Computed values

DFT (r2SCAN) predicts that a neutral germanium vacancy in Sr$_{3}$NiAl$_{3}$Ge$_{2}$ (P31m) (supercell of 27 atoms) has an average outward breathing displacement of the defect's nearest neighbours of 0.022 Å and a maximum host-atom displacement Δr$_{max}$ of 0.278 Å. DFT (r2SCAN) predicts that a neutral nickel vacancy in Co$_{2}$PtNi$_{2}$Al$_{3}$ (Cmmm) (supercell of 32 atoms) has an average outward breathing displacement of the defect's nearest neighbours of -0.038 Å and a maximum host-atom displacement Δr$_{max}$ of 0.201 Å. DFT (r2SCAN) gives a neutral palladium vacancy (site 2 of 2) in Ca$_{5}$Pd$_{2}$Ge (Fmmm) (supercell of 32 atoms) an average outward breathing displacement of the defect's nearest neighbours of 0.027 Å and a maximum host-atom displacement Δr$_{max}$ of 0.134 Å. DFT (r2SCAN) gives a neutral rhodium vacancy in CaRh$_{2}$O$_{6}$ (P-31m) (supercell of 27 atoms) (remark: doubtful) an average outward breathing displacement of the defect's nearest neighbours of 0.193 Å and a maximum host-atom displacement Δr$_{max}$ of 0.204 Å.